Calculated properties

LDA predicts that PbSnBi2 [R3m] (at 6 GPa) has an average DOS within approximately ±0.2 eV of the Fermi level of 0.531 states/eV per atom.